First-principles data

Formula; Symmetry; Case; Theory; Net magnetic moment [μB per atom]
AlCuCoTi; Pmmm; at the lattice parameters of TiCoPtAl; DFT (PBEsol); 0.00
B2 CoTi; Pm-3m; -; r2SCAN+rVV10; 0.45
CuNiCo₁₀; P3m1; -; WC; 1.41
rutile nickel difluoride; P4₂/mnm; -; r2SCANh; 0.00
V₂NbHfO₈; P2/m; under biaxial strain of +1.5% in the (001) plane; DFT-LDA; 0.25
VTiO₄; Cmmm; -; HSE06+D3(BJ)-ATM; 0.17
NbVInO₆; P4₂nm; -; PBE+U; 0.11
Ni₂Pt; I4/mmm; -; DFT-LDA; 0.55